First-principles data

formula  symmetry  system  functional  remark  result
tetragonal CoTi5  P4/mmm, #123  -  PBEsol  -  net magnetic moment 0.02 μB per atom
InCu2Bi  Pmmn  -  PBEsol  -  lowest optical phonon at the zone centre (negative if imaginary) 37.29 cm⁻¹
cubic ILi6O5P  F-43m, #216  -  PBEsol  -  static dielectric constant 7.9
orthorhombic GeNbSiTa  Pmm2, #25  -  r2SCAN  -  formation energy -0.24 eV per atom
tetragonal Cu2Mg3Pb  P4/mmm, #123  -  HSE06  -  density of states within about 0.2 eV of the Fermi level 0.297 states/eV per atom
trigonal Cl6CsInPb  P312, #149  -1.6% [11-20] uniaxial strain  MS1  -  volume 38.0 Å³ per atom
orthorhombic aluminum tantalate  Cmmm, #65  -  r2SCAN  -  static dielectric constant 42.9
monoclinic Ni10SiSn  C2/m, #12  -  BLYP  doubtful: it includes the strain energy of another functional's geometry  formation energy 0.00 eV per atom
orthorhombic BeCd3SeTe3  Pmm2, #25  with the lattice vectors of Hg3BeSeTe3  PBEsol  without LO-TO splitting  highest zone-center phonon frequency 441 cm⁻¹
cubic Co3Ni  Pm-3m, #221  -  PBEsol+SOC  -  net magnetic moment 1.39 μB per atom
tetragonal CuInPt2  I4/mmm, #139  -  r2SCAN  -  resistivity times mean free path, ρλ (in the basal plane) 12.58 10⁻¹⁶ Ω m²; resistivity times mean free path, ρλ (along c) 8.005 10⁻¹⁶ Ω m²
tetragonal CSi5  I-4m2, #119  -  PBEsol  -  formation energy 0.23 eV per atom
ilmenite-type manganese metastannate  R-3, #148  -  r2SCAN  not the ground state  lowest optical phonon at the zone centre (negative if imaginary) 136.2 cm⁻¹
rhombohedral Cl6MgW  R-3, #148  -  PBEsol  -  lowest optical phonon at the zone centre (negative if imaginary) 99.65 cm⁻¹
TaW2Mo  Immm  -  HISS  without LO-TO splitting  highest zone-center phonon frequency 270 cm⁻¹
cubic GeRhTa  F-43m, #216  -  r2SCAN  -  formation energy -0.61 eV per atom
monoclinic Mo2S4Te2W  Cm, #8  +2% [010] uniaxial strain  r²SCAN+D3(BJ)  -  volume 20.7 Å³ per atom
HfSc3Ta4Ga4  I4mm  -  r²SCAN+D3(BJ)-ATM  -  volume 19.0 Å³ per atom
B2NP  P-4m2  at 6 GPa  PET-OMAD-S (machine-learned potential)  -  volume 8.4 Å³ per atom
tetragonal manganese gallate  I-4, #82  -  PBEsol+DMFT  -  largest lasting moment of a d shell in the paramagnet 4.841 μB; largest instantaneous moment of a d shell 4.857 μB
SnGeC  P3m1  -  r2SCAN  -  volume 19.2 Å³ per atom
Y6BiO12  R-3  -4.5% biaxial strain in the (11-20) plane  r²SCAN+SOC  -  density of states within about 0.4 eV of the Fermi level 0.482 states/eV per atom; energy relative to the unstrained cell 46.77 meV/atom; mean in-plane stress, positive in tension -12.31 GPa
tetragonal AsBaFe2P  I4mm, #107  +0.75% [100] uniaxial strain  r²SCAN+rVV10  -  density of states within about 0.2 eV of the Fermi level 0.548 states/eV per atom; energy relative to the unstrained cell 0.457 meV/atom; uniaxial stress, positive in tension 1.081 GPa
monoclinic BrClFr2I4K4  Cm, #8  -  PET-MAD-S 1.6 (machine-learned potential)  -  formation energy -1.90 eV per atom
cubic Ag2MgSc  Fm-3m, #225  -  LDA  -  density of states within about 0.2 eV of the Fermi level 0.633 states/eV per atom; mean Fermi velocity 5.384 10⁵ m/s
Ge3C  R-3m  +2.4% biaxial strain in the (0001) plane, other dimensions held  HSE06  -  density of states within about 0.2 eV of the Fermi level 0.060 states/eV per atom; energy relative to the unstrained cell 14.01 meV/atom; mean in-plane stress, positive in tension 5.149 GPa
monoclinic AlPd5  C2/m, #12  with the lattice vectors of Pd5Sn  HSE06  without LO-TO splitting  highest zone-center phonon frequency 202 cm⁻¹
RhNbO4  I41md  -  r²SCAN+rVV10  -  formation energy -2.11 eV per atom
TiTe2  I4/mmm  -  SCAN+rVV10  -  density of states within about 0.2 eV of the Fermi level 0.527 states/eV per atom; spin polarisation near the Fermi level 77.40 %; largest spin moment on one atom 1.365 μB
cubic FeNi3S4  P-43m, #215  -  PBEsol  without LO-TO splitting  highest zone-center phonon frequency 401 cm⁻¹
rhombohedral IrLiS2  R-3m, #166  -  SCAN  doubtful: it includes the strain energy of another functional's geometry  formation energy -0.86 eV per atom
Al2HfN2  R-3m  -  rVV10  -  density of states within about 0.2 eV of the Fermi level 0.312 states/eV per atom; shear modulus (Hill average) 112.7 GPa; Young's modulus (Hill average) 277.6 GPa; elastic constant C11 374.3 GPa; elastic constant C12 83.61 GPa; elastic constant C13 85.91 GPa